crystal; space group; method; result
Ca3Pb5Br16; Cm; r²SCAN+rVV10; calculated band gap 3.63 eV
Y2Pd5Au; Pbam; DFT (r2SCAN); density of states at the Fermi level with spin-orbit coupling 0.18 per eV per atom
Na2NiF5; C2/c, no. 15; r²SCAN+U; cell volume per atom 12.6 Å3/atom
SrIr6Si4; P-6m2, no. 187; DFT (r2SCAN); "spectral reflectance R(λ) at 450 nm 47 %; spectral reflectance R(λ) at 550 nm 49 %; spectral reflectance R(λ) at 633 nm 51 %; spectral reflectance R(λ) at 650 nm 49 %"